Computed values

According to PBE0, a vacancy of O next to a vacancy of O in α-Al2O3 (R-3c) has a binding energy Eb (energy released on pairing) for Va_O⁺² + Va_O⁺² -> (Va_O-Va_O)⁺⁴ of -0.68 eV, a binding energy Eb (energy released on pairing) for Va_O⁺¹ + Va_O⁺¹ -> (Va_O-Va_O)⁺² of 0.32 eV, a binding energy Eb (energy released on pairing) for Va_O⁰ + Va_O⁺¹ -> (Va_O-Va_O)⁺¹ of 0.62 eV, a binding energy Eb (energy released on pairing) for Va_O⁰ + Va_O⁰ -> (Va_O-Va_O)⁰ of 0.36 eV, a binding energy Eb (energy released on pairing) for Va_O⁻¹ + Va_O⁰ -> (Va_O-Va_O)⁻¹ of 1.17 eV and a binding energy Eb (energy released on pairing) for Va_O⁻² + Va_O⁰ -> (Va_O-Va_O)⁻² of 1.53 eV. At the r2SCAN level, the P-Ta pair (P_Se–Ta_W) in 2H-Se2W shows a binding energy Eb (energy released on pairing) for P_Se⁰ + Ta_W⁻¹ -> (P_Se-Ta_W)⁻¹ of -0.19 eV and a binding energy Eb (energy released on pairing) for P_Se⁻¹ + Ta_W⁻¹ -> (P_Se-Ta_W)⁻² of -0.63 eV. At the HSE06 level, the Ge-Mg pair (Ge_Si–Mg_Si) in α-quartz O2Si (P3221) (remark: the host may rearrange around Mg_Si(0)) shows a binding energy Eb (energy released on pairing) for neutral pair from neutral constituents of 0.23 eV. According to r2SCAN, the vacancy-H pair (Va_Zr–H_i) in ordered Hf0.5Zr0.5O2 (Pc) (ordered alloy phase) (remark: the host may rearrange around v_Zr–H_i(0); the host may rearrange around v_Zr(-1); v_Zr can rearrange into a lower defect) has a binding energy Eb (energy released on pairing) for Va_Zr⁻¹ + H_i⁺¹ -> (Va_Zr-H_i)⁰ of 1.49 eV. According to HSE06, the Al-H pair (Al_Si–H_i) in HfO4Si (I41/amd) has a binding energy Eb (energy released on pairing) for Al_Si⁰ + H_i⁺¹ -> (Al_Si-H_i)⁺¹ of 0.44 eV, a binding energy Eb (energy released on pairing) for Al_Si⁻¹ + H_i⁺¹ -> (Al_Si-H_i)⁰ of 0.83 eV and a binding energy Eb (energy released on pairing) for Al_Si⁻¹ + H_i⁻¹ -> (Al_Si-H_i)⁻² of -0.26 eV. According to HSE06, the La-Sc pair (La_Hf–Sc_Hf) in baddeleyite-type HfO2 has a binding energy Eb (energy released on pairing) for La_Hf⁻¹ + Sc_Hf⁻¹ -> (La_Hf-Sc_Hf)⁻² of -0.11 eV. At the r2SCAN level, the Cd-vacancy pair (Cd_Ga–Va_N) in GaN shows a binding energy Eb (energy released on pairing) for Cd_Ga⁰ + Va_N⁺² -> (Cd_Ga-Va_N)⁺² of 1.81 eV and a binding energy Eb (energy released on pairing) for Cd_Ga⁻¹ + Va_N⁺¹ -> (Cd_Ga-Va_N)⁰ of 1.82 eV. At the r2SCAN level, the Bi-Bi pair (Bi_Ge–Bi_Ge) in Ge shows a binding energy Eb (energy released on pairing) for Bi_Ge⁺¹ + Bi_Ge⁺¹ -> (Bi_Ge-Bi_Ge)⁺² of -0.33 eV. According to HSE06, the Cl-Cl pair (Cl_S–Cl_S) in zinc-blende SZn has a binding energy Eb (energy released on pairing) for Cl_S⁺¹ + Cl_S⁺¹ -> (Cl_S-Cl_S)⁺² of -0.44 eV. At the r2SCAN level, Ge on C's site next to a vacancy of C in C (Fd-3m) shows a binding energy Eb (energy released on pairing) for Ge_C⁰ + Va_C⁺¹ -> (Ge_C-Va_C)⁺¹ of 5.59 eV, a binding energy Eb (energy released on pairing) for Ge_C⁰ + Va_C⁰ -> (Ge_C-Va_C)⁰ of 5.78 eV, a binding energy Eb (energy released on pairing) for Ge_C⁰ + Va_C⁻¹ -> (Ge_C-Va_C)⁻¹ of 6.05 eV and a binding energy Eb (energy released on pairing) for Ge_C⁰ + Va_C⁻² -> (Ge_C-Va_C)⁻² of 7.89 eV. According to HSE06, the C-Si pair (C_As–Si_As) in cubic AsB has a binding energy Eb (energy released on pairing) for C_As⁻¹ + Si_As⁻¹ -> (C_As-Si_As)⁻² of -0.50 eV. According to HSE06, the Hf-N pair (Hf_Y–N_O) in cubic O3Y2 (remark: Hf_Y–N_O(+5) may not be converged) has a binding energy Eb (energy released on pairing) for Hf_Y⁺¹ + N_O⁺⁴ -> (Hf_Y-N_O)⁺⁵ of -0.93 eV.